Simulation summary

NaSrZnBi (F-43m) was studied in vdW-DF2, where its wavenumber of the lowest-lying optical phonon at the Brillouin zone centre (negative if imaginary) equals 64.85 1/cm. Within r2SCAN+D3(BJ), FrAgCu2Se2 (C2/m) (-1% isotropic strain within the (010) plane) is found to have a wavenumber of the lowest-lying optical phonon at the Brillouin zone centre (negative if imaginary) of 45.93 1/cm, an average high-frequency dielectric constant of 5.061 and a polarization-averaged long-wavelength refractive index of 2.250. tungsten digermanide (WGe2) (I4/mmm) (-0.75% strain applied along the [100] axis) was studied in DFT (r2SCAN), where its wavenumber of the lowest-lying optical phonon at the Brillouin zone centre (negative if imaginary) equals 169.9 1/cm. SnGe4SSe4 (R3m) (-3% strain applied along the [0001] axis) was studied in DFT (r2SCAN), where its wavenumber of the lowest-lying optical phonon at the Brillouin zone centre (negative if imaginary) equals 37.88 1/cm. InGa2Sn (Fm-3m) was studied in DFT-PBEsol, where its wavenumber of the lowest-lying optical phonon at the Brillouin zone centre (negative if imaginary) equals 85.05 1/cm. Ti2W (I4/mmm) (-1.5% isotropic strain within the (001) plane) was studied in SevenNet-0 (machine-learned potential), where its wavenumber of the lowest-lying optical phonon at the Brillouin zone centre (negative if imaginary) equals 108.3 1/cm. Within hybrid DFT (HSE06), α-AuTi3 is found to have a wavenumber of the lowest-lying optical phonon at the Brillouin zone centre (negative if imaginary) of 137.8 1/cm. GaSiO3 (P-31m) (+2.25% [0001]/[11-20] shear strain) was studied in r2SCAN+D4, where its wavenumber of the lowest-lying optical phonon at the Brillouin zone centre (negative if imaginary) equals 190.0 1/cm, its average high-frequency dielectric constant equals 3.295 and its polarization-averaged long-wavelength refractive index equals 1.815. SnGeTiO6 (P312) (at the lattice parameters of SnGeSiO6) was studied in DFT (r2SCAN), where its wavenumber of the lowest-lying optical phonon at the Brillouin zone centre (negative if imaginary) equals 115.6 1/cm. Within PET-OMAD-S (machine-learned potential), Sn6Si3Ge (R3m) (at 1.5 GPa) is found to have a wavenumber of the lowest-lying optical phonon at the Brillouin zone centre (negative if imaginary) of 22.05 1/cm. Within DFT (r2SCAN), PdAuAgIn (I-4m2) (-2.4% isotropic strain within the (100) plane) is found to have a wavenumber of the lowest-lying optical phonon at the Brillouin zone centre (negative if imaginary) of 94.28 1/cm. Within DFT (r2SCAN), hexagonal WSi2 (P6222) (+0.8% uniaxial strain along [11-20]) is found to have a wavenumber of the lowest-lying optical phonon at the Brillouin zone centre (negative if imaginary) of 159.8 1/cm.